Calculated properties

SnO (P4/nmm), litharge structure, in tension along [001], other stresses relaxed by r2SCAN+rVV10 → separation of the tin–oxygen neighbours most extended by the load at 13.1% applied tensile strain 2.221 Å, separation of the tin–oxygen neighbours most extended by the load at 13.8% applied tensile strain 2.221 Å, separation of the tin–oxygen neighbours most extended by the load at 15% applied tensile strain 2.221 Å, separation of the tin–oxygen neighbours most extended by the load at 17.5% applied tensile strain 2.220 Å, separation of the tin–oxygen neighbours most extended by the load at 20% applied tensile strain 2.220 Å